Ag$_{3}$ZrTe$_{4}$ in P$\bar{4}$3m by r²SCAN+rVV10 -> density of states at the Fermi level 1.00 per eV per atom
La$_{3}$Pd$_{4}$Si$_{4}$ in Immm by DFT-r2SCAN -> density of states at the Fermi level 0.68 per eV per atom
AcNpPO$_{2}$ in Cmcm by DFT-r2SCAN -> density of states at the Fermi level 0.007 per eV per atom
Ca$_{5}$Au$_{2}$Ge in I4/mcm by DFT-r2SCAN -> density of states at the Fermi level 0.37 per eV per atom
Zr$_{2}$Zn$_{3}$Ga$_{3}$ in Pmmm by DFT-r2SCAN -> density of states at the Fermi level 0.25 per eV per atom
ThIrGa in P$\bar{6}$2m by DFT-r2SCAN -> density of states at the Fermi level 0.57 per eV per atom
HfZrNb14 in Cmmm by DFT-r2SCAN -> density of states at the Fermi level 1.41 per eV per atom
TaFe$_{4}$Co in F$\bar{4}$3m by DFT-r2SCAN -> density of states at the Fermi level 1.13 per eV per atom
LaPdAu$_{3}$ in P2$_{1}$/m by DFT-r2SCAN -> density of states at the Fermi level 0.36 per eV per atom
CaCoRhGe2 in I-4m2 by DFT-r2SCAN -> density of states at the Fermi level 0.31 per eV per atom
Sr$_{4}$RhPt in C2/c by DFT-r2SCAN -> density of states at the Fermi level 0.44 per eV per atom
Ba6IrAu2 in Pnnm by DFT-r2SCAN -> density of states at the Fermi level 0.54 per eV per atom
Zr$_{5}$Si$_{2}$P$_{2}$ in Cmce by DFT-r2SCAN -> density of states at the Fermi level 0.29 per eV per atom
ordered Hf$_{0.5}$Ti$_{0.5}$Pd$_{7}$ in P4/mmm by DFT-r2SCAN -> density of states at the Fermi level 0.87 per eV per atom
SrPdGe in I41md by DFT-r2SCAN -> density of states at the Fermi level 0.42 per eV per atom
Zr$_{2}$BeP in P2$_{1}$/m by DFT-r2SCAN -> density of states at the Fermi level 0.47 per eV per atom
CsCmO$_{3}$ in Pm$\bar{3}$m by DFT-r2SCAN -> density of states at the Fermi level 0.76 per eV per atom
Ca$_{4}$Au$_{3}$Ge in I4/mmm by DFT-r2SCAN -> density of states at the Fermi level 0.43 per eV per atom
Hf$_{3}$FeN in Cmcm by DFT-r2SCAN -> density of states at the Fermi level 0.57 per eV per atom
Ni$_{4}$Pt$_{5}$ in C2/m by DFT-r2SCAN -> density of states at the Fermi level 1.07 per eV per atom
Ba$_{2}$Pd$_{4}$AuGa$_{3}$ in P$\bar{4}$m2 by DFT-r2SCAN -> density of states at the Fermi level 0.45 per eV per atom
PdPt$_{4}$Sb$_{2}$ in P4/mmm by DFT-r2SCAN -> density of states at the Fermi level 0.46 per eV per atom
Ce$_{8}$MnS$_{17}$ in C2/m by DFT-r2SCAN -> density of states at the Fermi level 0.48 per eV per atom
ordered Sr$_{0.5}$Ca$_{0.5}$Au$_{2}$Zn in R$\bar{3}$m by DFT-r2SCAN -> density of states at the Fermi level 0.40 per eV per atom
PdSnAs in P2$_{1}$/c by DFT-r2SCAN -> density of states at the Fermi level 0.17 per eV per atom
CuAg$_{2}$Al$_{6}$ in Immm by DFT-r2SCAN -> density of states at the Fermi level 0.28 per eV per atom
ScMn5Ga7 in Imm2 by DFT-r2SCAN -> density of states at the Fermi level 0.52 per eV per atom
SmMn$_{4}$Co$_{8}$ in I4/mmm by DFT-r2SCAN -> density of states at the Fermi level 0.55 per eV per atom
MgNiSi in P4/nmm by DFT-r2SCAN -> density of states at the Fermi level 0.49 per eV per atom
Ca$_{2}$Ni$_{3}$IrSb$_{4}$ in P$\bar{4}$m2 by DFT-r2SCAN -> density of states at the Fermi level 0.64 per eV per atom
YIr4Ge6 in I-42m by DFT-r2SCAN -> density of states at the Fermi level 0.21 per eV per atom
V3Cr2Rh in P4/mmm by DFT-r2SCAN -> density of states at the Fermi level 0.84 per eV per atom